Calculated properties

## distorted cubic TaN(100) without adsorbates, surface Ta atom (bonded to 5 N, and to O of the adsorbate; 0.6 Å below the adsorbate-free surface's top heavy atom; one of 2 alike) beside intact adsorbed acetic acid, adsorbed at an areal density of 0.65/nm²
RPBE ΔSCF on r²SCAN+rVV10 geometries results
remark: its lab check passed, but had no case like this; the thin slab distorts; the surface is metastable, as it has a lower form; the slab is probably too thin, so it may be 0.4 eV off; its calibration, in a metal, may not carry over; at best metastable, as a reacted form is lower
Ta 4f7/2 core-level binding energy (CLBE, Fermi-level reference, aligned to one measured peak): 23.81 eV